Simulation summary

## 4H-SiC [P63mc], Cu on Si's site, 4H polytype, charge +1, spin 1, on the hexagonal site of Si, about C1 symmetry, nucleus: C with 3 Si at 1.88 to 1.90 Å and 1 Cu at 2.02 Å, 3.27 Å from the atom with the most spin
HSE06 results
carbon-13 contact hyperfine coupling: 4.95 MHz
dipolar part of the ¹³C hyperfine interaction, (A∥ − A_iso)/2: 3.24 MHz
atomic spin population (Voronoi partitioning): 0.057 electrons
spin-up minus spin-down s occupation in the atom's PAW sphere: 0.002 electrons
p-orbital spin population in the atom's PAW sphere: 0.031 electrons